First-principles data

| formula | symmetry | system | method | remark | result |
|---|---|---|---|---|---|
| LaAgSeS | P3m1 | - | DFT-PBEsol | - | orientationally averaged effective hole mass (harmonic average) 0.538 m_0; isotropic shear modulus μ (Hill approximation) 15.01 GPa; VRH-averaged elastic modulus E 41.57 GPa; elastic stiffness constant C11 100.6 GPa; elastic stiffness constant C12 42.12 GPa |
| Fr₂BaCl₄ | I4/mmm | - | DFT-r2SCAN | - | atomic volume 45.3 Å³ per atom |
| LaCuPb | P63mc | - | optPBE-vdW | - | mean density of states in a window of roughly ±0.2 eV centred on EF 0.208 states/eV per atom |
| NiC₂N₂S₂ | P-1 | - | PBEsol+DMFT | - | maximum PM-phase persistent d-shell moment 1.769 μ_B; largest unscreened (instantaneous) d-shell local moment 1.847 μ_B |
| Zr₃Ti₆CN₂ | C2/m | - | DFT-r2SCAN | - | mean density of states in a window of roughly ±0.4 eV centred on EF 0.653 states/eV per atom |
| Ag₃AuTeSe | R3 | - | DFT-HSE06 | - | calculated smallest direct gap 1.456 eV |
| BaCa₃Zn₄Ge₄ | C2/m | -2.4% strain along the [001] axis, no transverse cell relaxation | PET-OMAD-S (machine-learned potential) | - | strain-induced change in total energy 5.771 meV atom⁻¹; uniaxial stress σ (positive in tension) -3.447 GPa |
| ZnLaAg2 | R-3m | - | DFT-PBEsol | without LO-TO splitting | highest optical phonon frequency at Γ 162 cm-1 |